Simulation summary

When β-tungsten silicide is calculated with HSEsol, the calculated Eg is 0.5 eV. In experiments on WSi2 (hexagonal, P6222), the band gap is 0.4 eV (film, from temperature dependence of resistivity, resistivity versus temperature). We ran r2SCAN on a Se_Te center in cubic dirubidium telluride (1 in 8) and found that its calculated maximum gap around the Fermi energy is 2.242 eV and its calculated highest occupied to lowest unoccupied eigenvalue gap is 2.242 eV. In the lab, undoped Rb2Te (phase not stated) shows a band gap of 3.3 eV. We ran vdW-DF-C09 on Ni₂MnGa(100) surface (I4/mmm) (7.5 Å film) and found that its density of electronic states g(E) within roughly 0.2 eV on either side of the Fermi level is 0.754 states/eV per atom, its spin polarization near the Fermi level is -9.01 % and its largest single-site spin moment (m_max) is 3.912 μB. When HfTiN2 (C2/m) is calculated with PBEsol, the density of electronic states g(E) within roughly 0.4 eV on either side of the Fermi level is 0.389 states/eV per atom. When a Ga_Al (q = 0) center (site 1 of 2) in GaAl₂N₃ (P3m1) (24-atom cell) is calculated with PBEsol, the average displacement of first-nearest-neighbor atoms away from the defect site is 0.044 Å and the maximum atomic displacement in the host lattice is 0.047 Å. When a 2D form of ZrTiP₂Cl₂ (Pm) (2 layers) is calculated with r2SCAN+rVV10, the calculated lowest direct band-gap energy E_dir is 1.381 eV. We ran r2SCAN+rVV10 on ScAlN₂ (P3m1) (remark: doubtful: it includes the strain energy of another functional's geometry) and found that its formation energy is -1.7 eV/atom. When a (111)-cut slab of AuGa₂ (about 7 Å thick, with In for the outermost Ga) is calculated with PBE, the density of electronic states g(E) within roughly 0.2 eV on either side of the Fermi level is 0.417 states/eV per atom.